DFT results

1. β-K2SO4-type Cs₂ZnCl₄(100) slab, Cs-terminated, with 2 Cl, Cl, Zn and Cs beneath: r²SCAN+rVV10 filled surface states above valence top 0.70 eV, tensile surface stress averaged over directions 0.1 N/m
2. Ba₂Cd(HPO₄)₂(H₂PO₄)₂(011) slab (P2₁/c), BaHO₂-terminated, with HO beneath: r²SCAN filled surface states above valence top 0.15 eV, empty surface states below conduction bottom 0.13 eV, tensile surface stress averaged over directions 0.7 N/m
3. CaNb₂O₃(PO₄)₂(010) slab (C2/c), terminated by 2 O, with 2 O beneath: r²SCAN filled surface states above valence top 0.23 eV, tensile surface stress averaged over directions -0.3 N/m
4. SrBi₂O₆(101̄0) slab (P6₃/mcm), terminated by a half layer of SrO₂, with Bi beneath: r²SCAN filled surface states above valence top 0.37 eV, tensile surface stress averaged over directions -0.6 N/m
5. YZnAsO (P4/nmm), (102) surface, ending in ZnO over As: r²SCAN filled surface states above valence top 0.37 eV, tensile surface stress averaged over directions 1.4 N/m
6. MgCrO₄(010) slab (C2/m), terminated by 2 O (out of 6 O), with Mg, Cr, 4 O (out of 6 O) and Mg₂Cr₂O₄ beneath: r²SCAN filled surface states above valence top 0.14 eV, tensile surface stress averaged over directions 0.9 N/m
7. SrTaF₇(101̄) slab (P2₁/m), F-terminated, with 2 F, F, Ta, Sr and 2 F beneath: r²SCAN filled surface states above valence top 0.55 eV, tensile surface stress averaged over directions 0.7 N/m
8. Sb₂TeSe₂(011̄8) slab (R3̄m), Se-terminated, with Sb beneath: r²SCAN+rVV10 filled surface states above valence top 0.10 eV, tensile surface stress averaged over directions 0.2 N/m